When NaBaI3 in R-3 is calculated with r²SCAN+rVV10, the calculated band gap is 4.38 eV.
When W5Zn2C4 in R3m, no. 160 is calculated with DFT-r2SCAN, the net magnetic moment is 0.00 μB/atom.
We ran DFT-r2SCAN on KNa2BN2 in I4/mmm, no. 139 and found that its formation energy is -0.66 eV/atom.
When YBi3(AsO4)4 in P-4m2, no. 115 is calculated with DFT-r2SCAN, the formation energy is -1.71 eV/atom.